DFT results

r²SCAN+rVV10 shifted to the HSE06 gap run on AuSe2O5 [C2/c] finished: theoretical excess of the optical onset over the energy gap = 0.11 eV, optical absorption coefficient for vertical transitions at a wavelength of 589 nm = 39 per μm
r²SCAN shifted to the HSE06 gap run on cesium bismuth fluoride Cs3BiF7 [Cm] finished: theoretical excess of the optical onset over the energy gap = 0.10 eV, photon energy hν at the 10 per micron onset of direct absorption = 1.49 eV, ideal solar cell efficiency for a 0.5 μm thick absorber with direct absorption only = 3.6 %